At the r2SCAN level, LuMnGe2 (Cmmm) shows a N_5d(E_F) of Lu in states/(eV·Lu atom) of 0.36, a N_4f(E_F) of Lu in states/(eV·Lu atom) of 0.002, a N_3d(E_F) of Mn in states/(eV·Mn atom) of 0.50, a N_4s(E_F) of Ge in states/(eV·Ge atom) of 0.021 and a N_4p(E_F) of Ge in states/(eV·Ge atom) of 0.19.

At the r2SCAN level, tetragonal Al4 Cr1 Fe1 (P4/mmm) shows a N_3d(E_F) of Cr in states/(eV·Cr atom) of 0.20, a N_3d(E_F) of Fe in states/(eV·Fe atom) of 0.059 and a N_3p(E_F) of Al in states/(eV·Al atom) of 0.058.

According to r2SCAN, Sc3Ru3Ge2As (P-62m) has a N_3d(E_F) of Sc in states/(eV·Sc atom) of 0.31, a N_4d(E_F) of Ru in states/(eV·Ru atom) of 0.69, a N_4s(E_F) of Ge in states/(eV·Ge atom) of 0.007, a N_4p(E_F) of Ge in states/(eV·Ge atom) of 0.22, a N_4s(E_F) of As in states/(eV·As atom) of 0.036 and a N_4p(E_F) of As in states/(eV·As atom) of 0.11.

According to r2SCAN, tetragonal Au1 Ge3 Sr1 (I4mm) has a N_4d(E_F) of Sr in states/(eV·Sr atom) of 0.13, a N_5d(E_F) of Au in states/(eV·Au atom) of 0.068, a N_4s(E_F) of Ge in states/(eV·Ge atom) of 0.040 and a N_4p(E_F) of Ge in states/(eV·Ge atom) of 0.27.